Calculated properties

At the vdW-DF2 level, NbMoSi (Pnma) (under 5 GPa pressure) shows a density of electronic states g(E) within roughly 0.4 eV on either side of the Fermi level of 0.678 states/eV per atom.